Calculations on AgPS (Pnma) (pressurized to 0.5 GPa) with HSE06 yield a calculated smallest direct gap of 1.052 eV.
Calculations on magnesium cadmium copper oxide (MgCd2Cu2O5) (Cm) with PBEsol (remark: not the ground state) yield a net moment of 0.18 μB per atom.
With PBEsol, we obtain for potassium calcium hafnium selenide (K2CaHfSe4) (P2/m) an energy of formation of -1.50 eV per atom.
With B1WC, we obtain for indium titanium oxide (In2Ti2O7) (C2/m) ((001) biaxial strain, ε = -2%) a calculated smallest direct gap of 4.751 eV.
With HSE06, we obtain for PdNi7Ge4 (P-3m1) a calculated band gap of 0.00 eV.
With BEEF-vdW, we obtain for MoRh4Cu intermetallic (I422) a volume of 14.9 Å³ per atom.
With vdW-DF2, we obtain for 4H-ZnS (P6_3mc) a hole mass (harmonic mean over directions) of 0.393 m_e. In experiments on ZnS (phase not stated), the hole mass is 0.57 m_e (weighted average).
Calculations on EuAgTeF (P4/nmm) with SevenNet-0 (machine-learned potential) yield a volume of 22.5 Å³ per atom.
Calculations on TiCo6Al6 intermetallic (Immm) ((001) biaxial strain, ε = -1%) with PBEsol yield a longest distance from Ti to its first shell of neighbours of 3.127 Å and a strain normal to the (001) plane of 0.826 %.
Calculations on CsLiAgF6 (P-31c) with SCAN (remark: doubtful: the average over energy may be far from the value at the Fermi level itself, and can even change the other way) yield a density of states within about 0.4 eV of the Fermi level of 0.603 states/eV per atom.
Calculations on silver zinc fluoride (Ag2Zn2F7) (C2/m) with HSE06 yield a calculated band gap of 0.00 eV.
With DD-r2SCANH, we obtain for ZnAl2O4 spinel (Fd-3m) (+0.5% uniaxial strain along [110]) a calculated smallest direct gap of 7.474 eV.
With r2SCAN+D3(BJ), we obtain for TeS2 (P212121) a calculated band gap of 1.16 eV.
With WC, we obtain for HfNiAl intermetallic (P-62m) (-3.6% uniaxial strain parallel to [1-100]) a density of states within about 0.2 eV of the Fermi level of 0.524 states/eV per atom.
Calculations on Si4Ge3Sn (Pmm2) ((010) biaxial strain, ε = +1.5%) with PBEsol (remark: doubtful: the gap is so narrow that the bands may be inverted) yield a hole mass (harmonic mean over directions) of 0.113 m_e.
Calculations on magnesium nickel palladium oxide (Mg2NiPdO6) (R3) with r²SCAN yield a volume of 9.9 Å³ per atom.